[DFT (LDA)] SnBiSbTe4, sheet, two layers, parallel, Te over a deeper Te: interlayer binding energy Eb of the two sheets = 0.351 J/m²
[r2SCAN+D3(BJ)] InGaSeTe, sheet, two layers, turned 180°, Te over In: interlayer binding energy Eb of the two sheets = 0.243 J/m²